DFT results

| compound | system | theory | remark | initial-state O 1s binding-energy shift (relative to its element's mean in the defect-free film) [eV] | initial-state O 1s binding-energy shift (relative to the same atom without the defect) [eV] |
|---|---|---|---|---|---|
| low-density amorphous InGaZnO4 (5.24 g/cm³) | O atom (bonded to 1 In and 2 Ga; 3.71 Å from the defect) at interstitial H (charge -1; as a hydroxyl; nearest metals Zn at 2.5 Å, Ga at 2.5 Å, In at 2.6 Å, In at 2.7 Å and Zn at 3.0 Å) | DFT-r2SCAN | not checked against measurements; a learned potential made the glass; metals trap two of the electrons, and in HSE06 such forms are almost never as stable as charge +1; includes a lasting rearrangement of the glass; without the cell's charged background, about 0.2 eV higher per unit of positive charge; with the core hole its sign may differ | 0.07 | -0.16 |